Computed values

formula  symmetry  case  theory  remark  result
CoSi2  Fm-3m  Mg on Si's site  RPBE  not checked against measurements  formation energy relative to that of Mg's most stable site (extreme Co-rich limit, where a native defect costs no energy) 0.00 eV; formation energy relative to that of Mg's most stable site (extreme Si-rich limit, where a native defect costs no energy) 0.09 eV; formation energy relative to that of Mg's most stable site (chemical potentials midway between their two extremes) 0.00 eV
gaseous Ir(iPr-amd)  -  name: (N,N'-diisopropylacetamidinato)iridium  ωB97M-V without VV10//ωB97X-D3(BJ)  -  dipole moment 2.46 D